Simulation summary

Compound & Symmetry & System & Theory & Remark & Result \\
\hline
Ga$_{4}$BP$_{5}$(11$\bar{2}$0) surface & R3m & 7.4 Å film & HSE06 & - & ionization potential 5.82 eV \\
AlPt$_{5}$Mg$_{4}$ & P4/mmm & neutral magnesium-on-aluminum antisite defect, 40-atom cell, from the pure elements & BEEF-vdW & doubtful: it includes the strain energy of another functional's geometry & E$_{form}$ 0.31 eV \\